With r2SCAN+rVV10//rev-vdW-DF2, we obtain for atomic H adsorbed on Al-terminated RuAl(100) precovered with 1.9 dmbd per nm² (1.61 nm² cell, dmbd: 2,3-dimethylbutadiene) (remark: the same calculation in rev-vdW-DF2 missed its lab check on clean surfaces) a formation energy relative to H2(g) of -0.44 eV.
Calculations on CH2* on Al/Rh-terminated RhAl(110) precovered with 5.9 Al(CH3)/nm² (1.01 nm² cell) with RPBE//rev-vdW-DF2 (remark: the same calculation in rev-vdW-DF2 missed its lab check on clean surfaces) yield an energy of formation from CH4(g) and H2(g) of 2.57 eV and a weakening of adsorption relative to the clean surface (positive if weaker) of 0.85 eV.
With RPBE//rev-vdW-DF2, we obtain for CH3CH(CH3)OH* → CH3CH(CH3)O* + H* on EtCp-precovered Mo(110) (2.3 EtCp/nm²) (1.75 nm² cell) (remark: any barrier to entering the layer is left out) an ETS relative to the gas-phase reactant of 1.03 eV.
With LC-ωPBE-D3(BJ)/SMD//B3LYP-D4, we obtain for the aqueous cleavage of the Si-Si bond of SiF-Si at a corner of a ten-atom cage cut from silicon and capped with H, as on a (111) face (a cluster model of silicon) by F⁻ with NH4⁺ (3 further explicit waters, etchant at 1 mol/L, its parts already together, associative path) (remark: this method missed its lab check) a complexation free energy at 25 °C (reactant complex minus separated reactants) of 28.1 kJ/mol, a Gibbs energy of activation Δ‡G for TS1 measured from the isolated reactants (formation of the Si-F bond, 25 °C) of 40.2 kJ/mol, a ΔG of the first intermediate (adduct) vs. separated reactants at 25 °C of 34.8 kJ/mol, a Gibbs energy of the second transition state relative to the separated reactants (Si-O forms and Si-Si breaks, 25 °C) of 106.3 kJ/mol, a ΔG of the second intermediate vs. separated reactants (bond broken, new group bound to the center, 25 °C) of 94.8 kJ/mol and a ΔG(TS3, H transfer) vs. separated reactants at 25 °C of 90.6 kJ/mol.
Calculations on an O atom (bonded to 2 Ga; 3.63 Å from the defect) at an O vacancy (charge 0; the missing O was bonded to 3 Ga; nearest metals Ga at 1.5 Å, Ga at 1.6 Å, Ga at 2.1 Å, Ga at 3.6 Å and Ga at 3.7 Å) in amorphous Ga-Zn oxide (Ga:Zn = 5:1) with HSE06 on r2SCAN geometries (remark: such values missed their lab check; a learned potential made the glass) yield a ¹⁷O quadrupolar coupling constant C_Q of 4.85 MHz.
With ωB97M-V/SMD//B3LYP-D4, we obtain for NH3-promoted hydrolytic cleavage of the Si–N bond of Si(OSiH3)(NH2)2-NHSiH3 (a cluster representing silicon oxynitride) in water (3 further explicit waters, etchant at 1 mol/L, associative path) (remark: this method missed its lab check; probably overstates the barrier, as another protonated group would leave first; ωB97M-V's Si-N barriers are far below those from measured etch rates) a gas-phase electronic contribution to ΔG‡ at 25 °C of 73.7 kJ/mol, an implicit solvation contribution to the free energy barrier at 25 °C of -19.1 kJ/mol, a ZPE correction to the activation free energy at 25 °C of -6.9 kJ/mol, a thermal contribution to the activation enthalpy (excluding zero-point energy) at 25 °C of -4.7 kJ/mol and a contribution of the entropy of activation to ΔG‡ at 25 °C (−TΔS‡) of 10.6 kJ/mol.
Calculations on an O atom (in C5H7O2; bonded to C, and to 2 W of the surface) of the adsorbed product of the step Cu(acac)2 → Cu(acac)* + acac* on pristine tungsten (110) substrate (coverage 0.88 per nm²) with PBEsol ΔSCF on r2SCAN+rVV10 geometries (remark: not checked against measurements; the product may have lower forms) yield an EB(O 1s) + Φ(adsorbate-free surface) − EB(O 1s of O bonded to 2 H in gas-phase H2O) of -3.13 eV.
With hybrid DFT (HSE06), we obtain for a Si dangling bond (backed by two Si and one O) with P in place of the Si near the interface of SiO2 on Si0.75Ge0.25(001) strained to Si (0.8 Å into the Si0.75Ge0.25 from interface 2) (remark: one site in one model) a total spin magnetic moment (q = 0) of 0.00 Bohr magnetons, a distance from the P atom to its nearest bonded neighbor, O, in the 0 charge state of 1.650 Å and a q_IAO(P), charge state 0 of 0.35 e.
Calculations on the aqueous oxidation of the Si-Si bond of Si(OH)3-SiH2SiH3 (a cluster model of silicon) by HO2⁻ (3 further explicit waters, etchant at 1 mol/L, multistep oxidation) with r2SCAN-D4/SMD//B3LYP-D4 (remark: this method missed its lab check; the change with temperature is unreliable) yield a per-bond log10 TST rate (rate in s⁻¹) for 1 M etchant at T = 80 °C of 7.6.
Calculations on a Zn atom (bonded to 4 O; 2.61 Å from the defect) at interstitial H (charge -1; as H on metal; nearest metals Zn at 1.6 Å, Zn at 1.6 Å, Zn at 2.6 Å, Zn at 2.7 Å and Zn at 2.9 Å) in amorphous In-Zn oxide (In:Zn = 1:5) with HSE06 on r2SCAN geometries (remark: such values missed their lab check; a learned potential made the glass; the structure isn't a minimum in HSE06; usually not the lowest form at this charge; includes a lasting rearrangement of the glass) yield a zinc-67 quadrupolar coupling C_Q of 19.7 MHz.
With HSE06 on r2SCAN+rVV10 geometries, we obtain for (Mg, Hf) co-doped layered hexagonal AlN with 16.7% Mg and 16.7% Hf on the cation sites, layers held flat (clamped to the wurtzite phase's (0001) plane at -1% biaxial strain, one quasi-random Al32Mg8Hf8N48 cell) (remark: this method missed its lab check) a calculated band gap (counting any defect levels) of 1.95 eV.
With HSE06 on r2SCAN geometries, we obtain for InAlP2 in the P-4m2 structure with 12.5% Ge occupancy of the Al sublattice (1.4×10²¹ cm⁻³) (ordered alloy, periodic array of neutral dopants, at the undoped r2SCAN lattice, no spin-orbit coupling) (remark: not checked against measurements) a calculated intrinsic band gap of the host material of 2.265 eV.
Calculations on As on N's site next to Ca on Ga's site in wurtzite GaN (P63mc) (in its lowest form at each charge) with DD-r2SCAN (remark: not checked against measurements) yield a relaxation volume at charge +1, Fermi level at the top of the valence band of 25.6 Å³, an Ω_rel for q = +1 with EF at the conduction-band minimum of 31.7 Å³, a change in formation energy per unit tensile biaxial strain in the (001) plane for charge state +1 with the Fermi level at the valence band maximum of -479 meV/%, a dE_f/dε for uniaxial stress ∥ [100] (ε > 0 in tension, q = +1, EF = E_VBM, min. over orientations) of -255 meV/% and an upper limit over orientations of the formation energy vs. tensile strain slope, uniaxial stress along [100], charge +1, Fermi energy at the valence band edge of -31 meV/%.
Calculations on Si–O bond cleavage by aqueous HF2⁻ in the low-k organosilicate cluster model Si(CH3)2(OH)-OSi(OH)3 (3 further explicit waters, etchant at 1 mol/L, associative path) with PBE0-D3(BJ)/SMD//B3LYP-D4 (remark: this method missed its lab check) yield a complexation free energy at 25 °C (reactant complex minus separated reactants) of -2.3 kJ/mol, a Gibbs energy of activation Δ‡G for TS1 measured from the isolated reactants (formation of the Si-F bond, 25 °C) of 66.8 kJ/mol, a ΔG(separated reactants → intermediate adduct) at 25 °C of 55.2 kJ/mol and a Gibbs free energy of the product complex relative to the separated reactants at 25 °C of 4.2 kJ/mol.
With hybrid DFT (HSE06), we obtain for As on Se's site in zinc-blende ZnSe (F-43m) (in its lowest form at each charge) (remark: not checked against measurements) a formation energy relative to the unstrained crystal at -1.5% hydrostatic volume strain, defect charge 0 of 12 meV, a formation energy relative to the unstrained crystal at +1.5% hydrostatic volume strain, defect charge 0 of -14 meV, a strain-induced change in formation energy of the defect in charge state 0, most favourable orientation, (001) biaxial strain of -2% of -39 meV, a strain-induced change in formation energy of the defect in charge state 0, most favourable orientation, (001) biaxial strain of +2% of -58 meV, a formation energy at -1% strain under [110] uniaxial stress relative to the unstrained crystal, charge state 0, energetically most favourable orientation of -22 meV and a formation energy at +1% strain under [110] uniaxial stress relative to the unstrained crystal, charge state 0, energetically most favourable orientation of -16 meV.
With rev-vdW-DF2//r2SCAN+rVV10, we obtain for the reaction Cl(g) → Cl(surface) on Cl-adsorbed β-Si3N4(0001) (rearranged, initially bare, 2.7 atoms/nm²) (1.50 nm² cell) (remark: not checked against measurements; a rebuilt layer, which a real surface needn't reach; its edge-sharing tetrahedra may be unusually reactive) a mean reaction energy between zero coverage and this coverage of -3.52 eV.
Calculations on an N atom (in C4H13AlNO; bonded to 3 C and Al) of the adsorbed product of the step O-AlH2(NEtMe2)* + H2O → O-AlH(OH)(NEtMe2)* + H2 (earlier: AlH3(NEtMe2) binds at O-H and loses H as H2) on hydroxylated (0001) surface of α-Al2O3 with a bridging OH density of 15.3 nm⁻² (coverage 0.73 per nm²) with r2SCAN ΔSCF on r2SCAN+rVV10 geometries (remark: its lab check passed, but had no case like this; the product may have lower forms) yield a BE(N 1s) relative to E_vac of the surface prior to adsorption (single-line experimental calibration) of 404.16 eV.
With optB88-vdW//rev-vdW-DF2, we obtain for the SiHOC(CF3)(CHC(CF3)(O)) adsorbate on Rh(100) (remark: the same calculation in rev-vdW-DF2 missed its lab check; some starts fell apart, so it may be short-lived) a formation energy against H2O(g), CH4(g), SiH4(g), HF(g) and H2(g) of 5.58 eV.
Calculations on an O atom (bonded to 1 In and 2 Ga; 2.86 Å from the defect) at an O vacancy (charge +2; the missing O was bonded to 2 Ga and 1 Zn; nearest metals Ga at 1.9 Å, Zn at 2.1 Å, Ga at 2.6 Å, Ga at 3.2 Å and Zn at 3.3 Å) in amorphous mixed oxide of indium, gallium and zinc in the atomic proportions 1:3:2 with DFT (r2SCAN) (remark: not checked against measurements; a learned potential made the glass; without the cell's charged background, about 0.2 eV higher per unit of positive charge; with the core hole its sign may differ) yield an initial-state chemical shift of the O 1s binding energy from its mean in the defect-free film of -0.03 eV and an initial-state O 1s core-level binding energy shift relative to the same atom in the defect-free structure of 0.25 eV.
With rev-vdW-DF2, we obtain for an ordered monolayer of the amine C8H19N (R-NH2 → RNH2*, R = octyl) on bare (100)-oriented MgO surface (3.25 molecules per nm², 2 per cell) a n(gauche) for the tail bonds of 0 per cell, an average number of bonds formed with the substrate of 1 per molecule and a mean bond length between adsorbate N and surface Mg of 2.29 Å.
With DFT (r2SCAN), we obtain for an O atom (bonded to 2 In and 2 Zn; 3.47 Å from the defect) at an O vacancy holding one H (charge +1; as H on metal; the missing O was bonded to 2 In, 1 Ga and 1 Zn; nearest metals Ga at 1.7 Å, In at 2.2 Å, In at 2.5 Å, Zn at 2.5 Å and Ga at 3.2 Å) in amorphous mixed oxide of indium, gallium and zinc in the atomic proportions 2:1:3 (remark: not checked against measurements; a learned potential made the glass; without the cell's charged background, about 0.2 eV higher per unit of positive charge; with the core hole its sign may differ) an initial-state chemical shift of the O 1s binding energy from its mean in the defect-free film of -0.28 eV and an initial-state O 1s core-level binding energy shift relative to the same atom in the defect-free structure of 0.13 eV.
With HISS, we obtain for missing O atom with H added, near the boundary of amorphous HfO2 on amorphous SiO2 (2.7 Å into the amorphous HfO2 from interface 1) (remark: one site in one model; a metastable level in HSE06; includes a wider rearrangement of the stack; the same calculation in HSE06 missed its lab check) a (0/-1) charge transition level above the VBM of amorphous HfO2 of 5.06 eV.
Calculations on the gas-phase dissociative ionization e⁻ + Cr(CO)4(CNMe) → Cr(CO)4⁺ + CNMe + 2 e⁻ (CNMe: methyl isocyanide) with ωB97M-V//ωB97X-D3(BJ) (remark: far from the other functionals; a ground state's spin is unsure) yield a thermochemical onset at 0 K of 7.98 eV.
With PBEsol on HSE06 geometries, we obtain for the phosphorus–phosphorus complex (P_C–P_Si) in 4H-carborundum (4H polytype, charge +1, spin 1/2, on the hexagonal site of C and the quasi-cubic site of Si, about Cs symmetry) (remark: this charge is never the stable one) a total spin-up minus spin-down population of the C atoms of 0.28 electrons, a total spin-up minus spin-down population of the P atoms of 0.29 electrons and a total spin-up minus spin-down population of the Si atoms of 0.43 electrons.